When trigonal Bi<sub>2</sub>Mg<sub>2</sub>Ba (P-3m1, #164) (temperature: 300, bands: hse06, carriers: electrons, doping: 19) is calculated with r²SCAN's bands fitted to HSE06's (with spin-orbit coupling), the E<sub>CBM</sub> − E<sub>VBM</sub> of the bands used (HSE06+SOC) is 0.44 eV.
When kesterite copper zinc silicon sulfide (I-4, #82) (temperature: 300, bands: hse06, carriers: holes, doping: 19) is calculated with r²SCAN's bands fitted to HSE06's (with spin-orbit coupling), the E<sub>CBM</sub> − E<sub>VBM</sub> of the bands used (HSE06+SOC) is 2.97 eV.
When rhombohedral cesium hexachloroniobate(V) (R-3, #148) (temperature: 300, bands: hse06, carriers: holes, doping: 19) is calculated with r²SCAN's bands fitted to HSE06's (with spin-orbit coupling), the E<sub>CBM</sub> − E<sub>VBM</sub> of the bands used (HSE06+SOC) is 3.35 eV.
We ran r²SCAN's bands fitted to HSE06's (with spin-orbit coupling) on defect chalcopyrite In<sub>2</sub>HgTe<sub>4</sub> and found that its E<sub>CBM</sub> − E<sub>VBM</sub> of the bands used (HSE06+SOC) is 1.03 eV.
We ran r²SCAN's bands fitted to HSE06's (with spin-orbit coupling) on tetragonal Zn<sub>3</sub>Mg<sub>2</sub>SeS<sub>4</sub> (I-4m2, #119) and found that its E<sub>CBM</sub> − E<sub>VBM</sub> of the bands used (HSE06+SOC) is 3.40 eV.
When orthorhombic BeICl (Cmmm, #65) (temperature: 300, bands: hse06, carriers: holes, doping: 19) is calculated with r²SCAN's bands fitted to HSE06's (with spin-orbit coupling), the E<sub>CBM</sub> − E<sub>VBM</sub> of the bands used (HSE06+SOC) is 5.18 eV.
We ran r²SCAN's bands fitted to HSE06's (with spin-orbit coupling) on tetragonal Be<sub>4</sub>ZnSe<sub>5</sub> (I-4m2, #119) (temperature: 300, bands: hse06, carriers: holes, doping: 19) and found that its E<sub>CBM</sub> − E<sub>VBM</sub> of the bands used (HSE06+SOC) is 3.27 eV.
When orthorhombic TaKN<sub>2</sub> (Pna2<sub>1</sub>, #33) (temperature: 300, bands: hse06, carriers: holes, doping: 19) is calculated with r²SCAN's bands fitted to HSE06's (with spin-orbit coupling), the E<sub>CBM</sub> − E<sub>VBM</sub> of the bands used (HSE06+SOC) is 3.44 eV.
We ran r²SCAN's bands fitted to HSE06's (with spin-orbit coupling) on rhombohedral Mg<sub>2</sub>TeI<sub>2</sub> (R-3m, #166) and found that its E<sub>CBM</sub> − E<sub>VBM</sub> of the bands used (HSE06+SOC) is 2.04 eV.
We ran r²SCAN's bands fitted to HSE06's (with spin-orbit coupling) on trigonal Cd<sub>2</sub>CuLuSe<sub>4</sub> (P3m1, #156) (temperature: 300, bands: hse06, carriers: electrons, doping: 19) and found that its E<sub>CBM</sub> − E<sub>VBM</sub> of the bands used (HSE06+SOC) is 1.50 eV.
We ran r²SCAN's bands fitted to HSE06's (with spin-orbit coupling) on ZnICl (P42/nmc) (temperature: 300, bands: hse06, carriers: holes, doping: 19) and found that its E<sub>CBM</sub> − E<sub>VBM</sub> of the bands used (HSE06+SOC) is 3.65 eV.
We ran r²SCAN's bands fitted to HSE06's (with spin-orbit coupling) on hexagonal NbKS<sub>2</sub> (P6<sub>3</sub>/mmc, #194) (temperature: 300, bands: hse06, carriers: holes, doping: 19) and found that its E<sub>CBM</sub> − E<sub>VBM</sub> of the bands used (HSE06+SOC) is 1.38 eV.